Compound	System	Method	Remark	Ground-state Bader charge of Zr [e]	Bader charge of Zr with the core hole (hole charge included) [e]	Spread of the Zr 3d5/2 initial-state shifts across like atoms (highest minus lowest) [eV]
hydroxylated (-111) face of monoclinic-phase ZrO2 bearing 4.5 bridging OH groups per square nanometer	surface Zr atom (bonded to 6 O, and to S of the adsorbate; 1.8 Å below the adsorbate-free surface's top heavy atom; one of 2 alike) beside reacted H2S (split into SH (on Zr) and H (on O)), θ = 0.75 nm⁻²	r²SCAN on r²SCAN+rVV10 geometries	other products may be lower	2.59	2.60	0.35